Calculated properties

## elementary step SiBr* → Br* + Si* on the Si-terminated Mo5Si3(110) slab
rev-vdW-DF2 results
Si-Br distance in the transition state (breaking bond): 2.64 Å
magnitude of the transition state's imaginary frequency (rigid slab): 92 cm-1
net Bader charge on the adsorbate in the transition state: -0.34 e
zero-point correction to the forward barrier: -0.02 eV